Formula	Symmetry	Functional	Electron mass (along a) [m_e]	Electron mass (along b) [m_e]	Electron mass (along c) [m_e]
GaAsO4	Cmcm	r²SCAN	0.28	0.34	0.38